Simulation summary

Compound, System, Functional, Remark, RMS radius of the excess-electron orbital in the relaxed anion [Å]
gaseous AlCl2(iPr-amd), "name: dichloro(N,N'-diisopropylacetamidinato)aluminium", ωB97M-V//ωB97X-D3(BJ), the ion is at best metastable, 1.9